- α-cristobalite SiO2(101) with a single-silanol density of 4.9 nm⁻², band of the wag of CH2 bonded to C and N (2 modes per cell) at the reacting site after the step O-H* + SiMe3(NC4H8) → O-SiMe2(NC4H8)* + CH4, 1.6 nm² cell: r2SCAN+rVV10 (remark: such values missed their lab check in r2SCAN+rVV10; the product may have lower forms) harmonic wavenumber (intensity-weighted mean) 1365 cm-1
- gas-phase abstraction by NH2 from Co(tmeda)Cl2, giving Co(CH3N(CH2)CH2CH2N(CH3)CH3)Cl2 and NH3, tmeda: tetramethylethylenediamine: PBE0-D3(BJ)//ωB97X-D3(BJ) (remark: the same calculation in ωB97M-V missed its lab check on transition metals' reaction enthalpies; spin-contaminated) reaction enthalpy at 298 K -87.1 kJ/mol
- beta-gallium(III) oxide, Ir_Ga, charge +2, spin 1, on the Ga site with 6 O at a mean 2.00 Å, about Cs symmetry, nucleus: O with 2 Ga at 1.90 to 2.03 Å and 1 Ir at 1.94 Å, 1.94 Å from the atom with the most spin, mean of 2 alike: PBEsol on HSE06 geometries isotropic ¹⁷O hyperfine coupling a -5.89 MHz, axial ¹⁷O hyperfine coupling b (A∥ = a + 2b) -13.6 MHz, quadrupole coupling eQVzz/h of ¹⁷O -4.39 MHz, net spin on the atom (in its Voronoi cell) 0.172 electrons
- Os–Tl pair (neutral atoms, isolated), lowest electronic state found, classical scattering by the repulsive part of the potential, by centre-of-mass energy: scalar-relativistic PBE0 (remark: not checked against measurements) momentum-transfer cross section (at 100 eV) 5.94 Å², momentum-transfer cross section (at 300 eV) 3.91 Å², momentum-transfer cross section (at 1000 eV) 2.31 Å², momentum-transfer cross section (at 3000 eV) 1.35 Å²
- protonolysis reaction VCl4 + (CH3)3CNH2 → V((CH3)3CNH)Cl3 + HCl in the gas phase: ωB97X-D3(BJ) reaction entropy at 298 K and 1 bar -10.0 J/(mol K), zero-point contribution to the reaction enthalpy -12.6 kJ/mol
- free-standing 1T-SnS2 monolayer with Zn replacing Sn beside a V_S: HSE (remark: the same atoms are lower as another defect; one charge is never the lowest in HSE06 (negative U); an unsure charge correction; such values missed their lab check) transition level above valence band (+2/+1) 0.87 eV, transition level below conduction band (+2/+1) 1.65 eV, transition level relative to the vacuum level (+2/+1) -6.57 eV
- clean AlN(10-10) surface, ordered monolayer of the thiol C11H24S (R-SH → RS* + H*, R = undecyl, H* on a surface anion), 2.59 molecules per nm², 2 per cell: rev-vdW-DF2 (remark: this kind of calculation missed its lab check; such tilts were far too large) mean tilt of the tails from the surface normal 64 degrees
- otherwise clean (110)-oriented InSb surface, reaction PH3(g) + CH3* → PH2* + CH4(g) (exchange with a surface group; the molecule's H atom bonds to the surface group's C atom, and the rest of the molecule stays on the surface) at a surface In atom, a neighbouring Sb bears H, 1.80 nm² cell: HSE06-D3(BJ)//r2SCAN+rVV10 (remark: not checked against measurements) activation barrier (from the adsorbed state) 1.17 eV, transition-state energy (relative to the separated reactants) 0.34 eV, reverse barrier (from the adsorbed products) 1.38 eV
- gas-phase reaction WH2Cp2 → WH2Cp + Cp: a collision-limit estimate on r2SCAN-D4//PBE0-D3(BJ) with Lindemann falloff (remark: not checked against measurements; a ground state's spin is unsure; the products need a change of spin) log10 of an upper bound on the rate constant in s⁻¹ (300 °C, in 100 Pa of N2) -23.0
- tetragonal (P42/nmc) HfO2 with Ba on 3.12% of the cation sites and W on 3.12% of the cation sites, stress-free, one quasi-random Hf30BaWO64 cell: r2SCAN+rVV10 (remark: the tetragonal cell is distorted, and is tetragonal only on average) mean Born effective charge of Ba 2.87 e, mean Born effective charge of Hf 5.26 e, mean Born effective charge of W 6.37 e, mean Born effective charge of O -2.61 e
- CH2C(C)CH2 adspecies on the Al termination of Ni2Al3(10-11): rev-vdW-DF2 (remark: this method missed its lab check) formation energy (against CH4(g) and H2(g)) 3.39 eV
- m-HfO2(001)/a-SiO2 heterostructure, Si atom (bonded to 3 O at 1.64 to 1.69 Å and 1 N at 1.67 Å; bonded to the added N; 0.6 Å into the amorphous SiO2 from the interface) at an O vacancy with added N (charge -1; 0.3 Å into the monoclinic HfO2 from the interface) in a stack: PBEsol ΔSCF on HSE06 geometries (remark: atoms' shifts narrowly missed their lab check; one small model of the interface; the frozen core made Si's shifts 12% too large in test molecules) core-level Si 2p binding-energy shift (relative to the same atom without the defect) -1.14 eV, initial-state part of the Si 2p shift (relative to the same atom without the defect) -0.94 eV, final-state (screening) part of the Si 2p shift (relative to the same atom without the defect) -0.20 eV
- 8-formula-unit BaTiO3 perovskite supercell with 3 Nd substituted for Ba and 3 Al for Ti, one quasi-random cell, stress-free, space group P1, pseudocubic axes a ≤ b ≤ c: PBEsol on r2SCAN+rVV10 geometries (remark: this method missed its lab check) optical permittivity along a 5.67, optical permittivity along b 5.78, optical permittivity along c 5.75
- 2H-MoS2 (P63/mmc) with Br on 2.08% of the S sites (7.7×10²⁰ cm⁻³), bulk layered crystal, periodic array of neutral dopants, at the undoped r2SCAN+rVV10 lattice, site symmetry 3m, no spin-orbit coupling: HSE06 on r2SCAN+rVV10 geometries (remark: not checked against measurements) calculated band gap of the undoped host 1.489 eV
- 2H-WS2 (P63/mmc) with Hf on 4.17% of the W sites (7.7×10²⁰ cm⁻³), bulk layered crystal, periodic array of neutral dopants, at the undoped r2SCAN+rVV10 lattice, no spin-orbit coupling: HSE06 on r2SCAN+rVV10 geometries (remark: not checked against measurements; the valence band edge is ill-defined) shift on doping of the lowest level into which the valence band edge splits -0.708 eV, spectral weight of the lowest level into which the valence band edge splits 15 %, shift on doping of the second-lowest level into which the valence band edge splits 0.268 eV, spectral weight of the second-lowest level into which the valence band edge splits 83 %
- Ni(111) (clean surface), ordered monolayer of the sulfonic acid C12H26O3S (R-SO3H → RSO3* + ½ H2, R = dodecyl), 3.21 molecules per nm², 1 per cell: rev-vdW-DF2 (remark: this kind of calculation missed its lab check; such changes were mostly too negative) change in work function on coating 0.05 eV
- monoclinic HfO2 in P21/c, S on O's site next to Y on Hf's site, charge 0, spin 1/2, on the O site with 3 Hf at a mean 2.08 Å, about C1 symmetry, nucleus: Hf with 7 O at 2.06 to 2.27 Å and 1 S at 2.76 Å, 2.76 Å from the atom with the most spin: DD-PBE0 on HSE06 geometries (remark: this charge is never the stable one; the isotropic part lacks core polarization) isotropic ¹⁷⁷Hf hyperfine coupling a -10.3 MHz, axial ¹⁷⁷Hf hyperfine coupling b (A∥ = a + 2b) 0.30 MHz
- cubic carbon in #227, Li_C, charge +1, spin 1, about C3v symmetry, nucleus: C with 3 C at 1.51 Å and 1 Li at 2.24 Å, 2.78 Å from the atom with the most spin: HSE (remark: may be spin-contaminated) principal ¹³C hyperfine value (smallest in size) -18.8 MHz, principal ¹³C hyperfine value (middle in size) -18.8 MHz, principal ¹³C hyperfine value (largest in size) -71.5 MHz, core-polarization part of the isotropic ¹³C hyperfine coupling 20.5 MHz
- wurtzite GaN in P63mc, Hg on Ga's site, charge +1, spin 1, about Cs symmetry, nucleus: Ga with 4 N at 1.93 to 1.94 Å, 1.94 Å from the atom with the most spin, mean of 2 alike: HSE (remark: the isotropic part lacks core polarization) principal ⁶⁹Ga hyperfine value (smallest in size) -43.7 MHz, principal ⁶⁹Ga hyperfine value (middle in size) -45.4 MHz, principal ⁶⁹Ga hyperfine value (largest in size) -46.1 MHz
- second transition state in the aqueous cleavage of the Si-O bond of Si(C(CH3)3)(OH)2-OSiH3 (a cluster model of a low-k film or a silane's monolayer) by H3PO4, 3 further explicit waters, etchant at 1 mol/L, associative path; at this point: H transfer: B3LYP-D4/C-PCM Si-O distance (bond to the leaving group) 1.869 Å, magnitude of the imaginary frequency 381 cm-1
- O vacancy in amorphous In2O3 (in cells of 150 atoms): r²SCAN (remark: a learned potential made the glass; not checked against measurements) standard deviation over sites of the lowest single-hop barrier (charge +2, the vacancy moves) 0.30 eV
- the aqueous oxidation of the Si-Si bond of SiH3-SiH3 (a cluster model of silicon) by HO2⁻, 2 further explicit waters, etchant at 1 mol/L, multistep oxidation: ωB97M-V/SMD//B3LYP-D4 (remark: this method missed its lab check) Gibbs energy of the reactant complex relative to the separated reactants (25 °C) 28.8 kJ/mol, Gibbs energy of the first transition state relative to the separated reactants (Si-O forms, 25 °C) 29.7 kJ/mol, Gibbs energy of the intermediate relative to the separated reactants (with the bond whole, 25 °C) 27.1 kJ/mol, Gibbs energy of the second transition state relative to the separated reactants (Si-O forms, Si-Si breaks and O-O breaks, 25 °C) 57.2 kJ/mol, Gibbs energy of the product complex relative to the separated reactants (25 °C) -496.4 kJ/mol
- H diffusion along the coincidence interface of Ru(0001) with N-terminated TiN(111), matched at 16:13 surface cells, rotated by 13.9°, TiN strained by 0.3% and 0.3%: RPBE (remark: the same calculation in r2SCAN missed its lab check; an idealized interface) migration barrier of the interstitial H (along [2-1-10]) 0.63 eV, migration barrier of the interstitial H (along [01-10]) 0.63 eV
- HZO in #7, V_O-H_i associate, on the O site with 2 Hf + 1 Zr neighbours at a mean 2.11 Å, net spin 0 μB at charge +3 and 1 μB at charge +2: HISS (remark: one charge is never the lowest (negative U); the pair isn't bound at some charges; such values missed their lab check) vertical emission energy if radiative (electron capture at charge +3) 0.86 eV, vertical photoionization energy (electron release from charge +2) 3.43 eV